DFT results

| Formula | Space group | System | Functional | Result |
|---|---|---|---|---|
| rhombohedral Sc$_3$Zr$_5$N$_8$ | R$\bar{3}$m | - | isotropic Eliashberg theory in r2SCAN | superconducting critical temperature T$_c$ (isotropic Migdal–Eliashberg, r2SCAN, with any spin–orbit coupling correction) 6.3 K |
| monoclinic In$_2$Te$_2$Se | Cc | temperature: 600, bands: hse06, carriers: electrons, doping: 19 | perturbation theory (r2SCAN) | optical dielectric constant (AMSET input) 8.1 |
| hexagonal YGaO3 | P63cm | - | hybrid DFT (HSE06) | calculated band gap 4.79 eV |
| FeGeO$_3$ clinopyroxene | - | double counting: following, bands: pbesol, kelvin: 1000, wavelength: 633 | PBEsol+DMFT at 1000 K with no U on the anions | PM-phase bandgap E$_g$ in the DMFT calculation of optical spectra 0.5 eV; 633 nm optical reflectivity within DMFT 12 %; DMFT absorption coefficient at 633 nm 0.7 per μm; photon energy at which an insulator's DMFT absorption coefficient reaches 5 μm⁻¹ 3.1 eV; α$_{sol}$ (200 nm insulator film, DMFT) 17 % |